Q: What does ωB97M-V/C-PCM//B3LYP-D4 give for OH⁻-mediated Si–O bond scission in the SiO2 model cluster Si(OH)3-OSi(OH)3 in water (4 further explicit waters, etchant at 1 mol/L, associative path) (remark: this method missed its lab check)?
A: The Gibbs energy of the reactant complex relative to the separated reactants (25 °C) is -42.8 kJ/mol, the Gibbs energy of the first transition state relative to the separated reactants (Si-O forms and 2 H transfers, 25 °C) is 19.9 kJ/mol, the Gibbs energy of the intermediate relative to the separated reactants (adduct, 25 °C) is -5.1 kJ/mol, the Gibbs energy of the second transition state relative to the separated reactants (Si-O breaks, 25 °C) is 16.8 kJ/mol and the Gibbs energy of the product complex relative to the separated reactants (25 °C) is -18.2 kJ/mol.

Task: estimate the PBE0-D3(BJ)//ωB97X-D3(BJ) result for the complex formed between Al(CH3)3 and HOSiH2OSiH2OH in the gas phase before they react to yield Al(OSiH2OSiH2OH)(CH3)2 and CH4 (singlet; second reactant: a molecular model of a pair of neighbouring silanols; surface modeled: silica) (remark: not checked against measurements).
Answer: enthalpy at 298 K relative to the separated reactants -78.2 kJ/mol

Q: What does r²SCAN give for a Zn atom (bonded to 4 O; 3.95 Å from the defect) at an O vacancy holding one H (charge +1; as H on metal; the missing O was bonded to 1 In, 1 Ga and 2 Zn; nearest metals Zn at 2.0 Å, Zn at 2.0 Å, In at 2.5 Å, Ga at 2.9 Å and Ga at 3.2 Å) in amorphous In-Ga-Zn oxide (In:Ga:Zn = 3:1:2) (remark: such values missed their lab check; a learned potential made the glass)?
A: The quadrupole coupling C_Q of ⁶⁷Zn is 27.1 MHz and the field-gradient asymmetry η is 0.69.

Q: What does GGA-PBEsol give for the band of the symmetric N-H stretch of NH2 bonded to Hf and N (one mode per cell) at the reacting site after the step O-HfCl3* + N2H4 → O-HfCl2(NHNH2)* + HCl (earlier: HfCl4 binds at O-H and loses Cl as HCl) on α-cristobalite SiO2(101) with 4.9 single silanols per nm² (1.6 nm² cell) (remark: such values missed their lab check in r2SCAN+rVV10; the product may have lower forms)?
A: The harmonic wavenumber is 3342 cm-1.